{"compound": "gas-phase protolysis Ni(tmeda)Cl2 + (CH3)2NNH2 → Ni(CH3N(CH3)NH)(tmeda)Cl + HCl", "system": "tmeda: tetramethylethylenediamine", "method": "collision-limit rate theory on ωB97M-V//ωB97X-D3(BJ)", "remark": "this method missed its lab check on rates; no saddle was found, and the real rate may be far lower; a ground state's spin is unsure", "log10 of an upper bound on the reaction probability per collision (100 °C, high-pressure limit)": -19.7, "log10 of an upper bound on the reaction probability per collision (200 °C, high-pressure limit)": -15.9, "log10 of an upper bound on the reaction probability per collision (300 °C, high-pressure limit)": -13.4, "log10 of an upper bound on the reaction probability per collision (400 °C, high-pressure limit)": -11.7}
{"compound": "NbH3F2 + AlH3 → NbH4F + AlH2F (gas-phase ligand exchange)", "method": "collision-limit rate theory on ωB97M-V//ωB97X-D3(BJ)", "remark": "not checked against measurements; no saddle was found, and the real rate may be far lower; the pair may be trapped as a complex", "log10 of an upper bound on the reaction probability per collision (100 °C, high-pressure limit)": -4.6, "log10 of an upper bound on the reaction probability per collision (200 °C, high-pressure limit)": -3.3, "log10 of an upper bound on the reaction probability per collision (300 °C, high-pressure limit)": -2.5, "log10 of an upper bound on the reaction probability per collision (400 °C, high-pressure limit)": -2.0}
{"compound": "Ti(CH3)2Br2 + Al(CH3)3 → Ti(CH3)3Br + Al(CH3)2Br (gas-phase ligand exchange)", "method": "collision-limit rate theory on ωB97M-V//ωB97X-D3(BJ)", "remark": "not checked against measurements; no saddle was found, and the real rate may be far lower", "log10 of an upper bound on the reaction probability per collision (100 °C, high-pressure limit)": -1.3, "log10 of an upper bound on the reaction probability per collision (200 °C, high-pressure limit)": -0.9, "log10 of an upper bound on the reaction probability per collision (300 °C, high-pressure limit)": -0.7, "log10 of an upper bound on the reaction probability per collision (400 °C, high-pressure limit)": -0.5}
{"compound": "the gas-phase ligand exchange HfF4 + In(CH3)3 → Hf(CH3)F3 + In(CH3)2F", "method": "collision-limit rate theory on ωB97M-V//ωB97X-D3(BJ)", "remark": "not checked against measurements; no saddle was found, and the real rate may be far lower", "log10 of an upper bound on the reaction probability per collision (100 °C, high-pressure limit)": -12.5, "log10 of an upper bound on the reaction probability per collision (200 °C, high-pressure limit)": -9.7, "log10 of an upper bound on the reaction probability per collision (300 °C, high-pressure limit)": -7.9, "log10 of an upper bound on the reaction probability per collision (400 °C, high-pressure limit)": -6.6}
{"compound": "gas-phase ligand exchange Ni(tmeda)Cl2 + Al(CH3)3 → Ni(tmeda)(CH3)Cl + Al(CH3)2Cl", "system": "tmeda: tetramethylethylenediamine", "method": "collision-limit rate theory on ωB97M-V//ωB97X-D3(BJ)", "remark": "not checked against measurements; no saddle was found, and the real rate may be far lower; a ground state's spin is unsure", "log10 of an upper bound on the reaction probability per collision (100 °C, high-pressure limit)": -3.1, "log10 of an upper bound on the reaction probability per collision (200 °C, high-pressure limit)": -2.3, "log10 of an upper bound on the reaction probability per collision (300 °C, high-pressure limit)": -1.8, "log10 of an upper bound on the reaction probability per collision (400 °C, high-pressure limit)": -1.4}